[HSE06@PBE] chalcopyrite MgSiP2, neutral antisite Si on the P sublattice, 32-atom supercell: calculated HOMO-LUMO energy gap ΔEHL = 1.035 eV, total magnetization of the cell = 1 μB, largest atomic spin magnetic moment = 0.191 μB